Simulation summary

When vacancies created by randomly removing N atoms in TaN (P-6m2, No. 187) (11.8 per 100 lattice sites, or 24% of the N sites) is calculated with LDA on PBEsol geometries, the DOS at EF is 0.29 states/(eV atom).
When a free-standing 0.62 nm diameter [110] nanowire of CoSi2 (Fm-3m) (9 atoms per repeat, as Co3Si6) is calculated with PBEsol on rescaled r²SCAN geometries (remark: functionals differ widely on its moments), the DOS at EF is 1.01 states/(eV atom).